formula & case & method & remark & result \\
\hline
conversion of Al(CH$_3$CH(CH$_2$)CH$_3$)2* and CoCl$_2$* into Al(CH$_3$CH(CH$_2$)CH$_3$)2Cl* and CoCl* on aluminum/cobalt-terminated CoAl(110) & - & harmonic transition-state theory on RPBE//rev-vdW-DF2 & the program warned about an electronic state; the barrier may be too low, as DFT didn't follow the whole path & log10 of the forward reaction rate per site in s⁻¹ at unit coverages and 200 °C 10.8; log10 of the forward reaction rate per site in s⁻¹ at unit coverages and 300 °C 11.2; log10 of the forward reaction rate per site in s⁻¹ at unit coverages and 400 °C 11.5; base-10 logarithm of the per-site reverse rate constant in s⁻¹ at 300 °C and unit coverages 4.8 \\
decomposition of chemisorbed or physisorbed SiF$_2$I$_2$ to surface-bound SiF$_2$I and I on Co/Si-terminated CoSi(100) & - & harmonic transition-state theory on r²SCAN+rVV10//rev-vdW-DF2 & the same calculation in rev-vdW-DF2 missed its lab check on barriers; the slab's lower magnetic state isn't used & log10 of the forward rate coefficient in s⁻¹ at 200 °C 11.1; log10 of the forward rate coefficient in s⁻¹ at 300 °C 11.4; log10 of the forward rate coefficient in s⁻¹ at 400 °C 11.6; base-10 logarithm of the per-site reverse rate constant in s⁻¹ at 300 °C and unit coverages -2.7; log10 of the reactive sticking coefficient at 300 °C 0.0 \\
the reaction Al(N(CH3)3)* → Al* + N(CH3)3* on Rh(111) & - & harmonic transition-state theory on r²SCAN+rVV10//rev-vdW-DF2 & the same calculation in rev-vdW-DF2 missed its lab check on barriers; the slab's lower magnetic state isn't used & log10 of the forward rate coefficient in s⁻¹ at 200 °C 0.7; log10 of the forward rate coefficient in s⁻¹ at 300 °C 2.9; log10 of the forward rate coefficient in s⁻¹ at 400 °C 4.4; base-10 logarithm of the per-site reverse rate constant in s⁻¹ at 300 °C and unit coverages 5.6 \\
formation of Hacac* and Cu(acac)* from Cu(acac)2* and H* on Cu(111) & Hacac: acetylacetone (enol), acac: acetylacetonate & harmonic transition-state theory on rev-vdW-DF2 & this method missed its lab check on barriers; the saddle is only one stage's, and another may be higher; DFT didn't follow the whole path & log10 of the forward reaction rate per site in s⁻¹ at unit coverages and 200 °C 5.8; log10 of the forward reaction rate per site in s⁻¹ at unit coverages and 300 °C 7.0; log10 of the forward reaction rate per site in s⁻¹ at unit coverages and 400 °C 7.9; base-10 logarithm of the per-site reverse rate constant in s⁻¹ at 300 °C and unit coverages 5.8 \\